Simulation summary

| crystal | system | method | remark | energy relative to the wurtzite phase [meV per formula unit] |
|---|---|---|---|---|
| Er-doped layered hexagonal GaN (8.33% of cation sites, layers held flat) | unstressed, disorder represented by a single Ga44Er4N48 quasirandom cell | r2SCAN | not checked against measurements | 423.6 |
| layered hexagonal (held flat) AlN with Hf on 12.5% of the cation sites and compensating vacancies on 4.17% of the cation sites | stress-free, one quasi-random Al40Hf6N48 cell | PBEsol | not checked against measurements | 104.0 |
| AlN with dual cation substitution by Mg (25%) and Hf (25%) in the layered-hexagonal (h-BN-type) phase, layers held planar | unstressed, disorder represented by a single Al24Mg12Hf12N48 quasirandom cell | LDA | not checked against measurements | -2.5 |
| Sr-doped layered hexagonal ZnO (4.17% of cation sites, layers held flat) | unstressed, disorder represented by a single Zn46Sr2O48 quasirandom cell | PBEsol | not checked against measurements | 126.2 |
| rock salt Al0.75Sc0.25N with Hf on 6.25% of the cation sites and compensating vacancies on 2.08% of the cation sites | stress-free, one quasi-random Al32Sc12Hf3N48 cell | r2SCAN+rVV10 | this method missed its lab check | 110.3 |
| B3-type AlN with In at 4.17% cation-site occupancy | unstressed, disorder represented by a single Al46In2N48 quasirandom cell | LDA | not checked against measurements | 40.2 |
| NaCl-type ZnO with In on 4.17% of cation sites, compensated by 2.08% cation-site vacancies | unstressed, disorder represented by a single Zn45In2O48 quasirandom cell | LDA | the same calculation in r2SCAN+rVV10 missed its lab check | 170.8 |
| AlN:In (layered hexagonal, planarity enforced, 8.33% of all cation sites, alternate (0001) planes doped) | unstrained Al44In4N48 supercell | HSE06 on r2SCAN+rVV10 geometries | not checked against measurements | 280.1 |
| zinc blende AlN with Sc on 41.7% of the cation sites | stress-free, one quasi-random Al28Sc20N48 cell | LDA | not checked against measurements | 51.7 |
| zinc and tantalum co-doped AlN, rocksalt phase, at 8.33% and 4.17% of the cation sites, respectively | unstressed, disorder represented by a single Al42Zn4Ta2N48 quasirandom cell | HSE06 on r2SCAN+rVV10 geometries | the same calculation in r2SCAN+rVV10 missed its lab check | 327.3 |
| h-ZnO (layers fixed flat) with 50% Mg on the cation sublattice in fully substituted c-axis columns | unstrained Zn24Mg24O48 supercell | HSE06 on r2SCAN+rVV10 geometries | not checked against measurements | 32.9 |
| lithium and scandium co-doped ZnO, rocksalt phase, at 25% and 25% of the cation sites, respectively | unstressed, disorder represented by a single Zn24Li12Sc12O48 quasirandom cell | HSE06 on r2SCAN+rVV10 geometries | the same calculation in r2SCAN+rVV10 missed its lab check | -58.9 |
| GaN in the NaCl (B1) structure containing 45.8% scandium on the metal sites | unstressed, disorder represented by a single Ga26Sc22N48 quasirandom cell | PBEsol | the same calculation in r2SCAN+rVV10 missed its lab check | 166.2 |
| B3-type AlN with Gd at 8.33% cation-site occupancy | unstressed, disorder represented by a single Al44Gd4N48 quasirandom cell | PBEsol | not checked against measurements | 52.3 |
| layered hexagonal AlN (layers constrained to be planar) co-doped with 4.17% Ca on the cation sublattice and 4.17% O on the anion sublattice | unstressed, disorder represented by a single Al46Ca2N46O2 quasirandom cell | LDA | not checked against measurements | 173.1 |
| layered hexagonal (held flat) AlN with compensating vacancies on 2.08% of the cation sites and compensating vacancies on 2.08% of the N sites | unstrained Al47N47 supercell | LDA | not checked against measurements | 132.5 |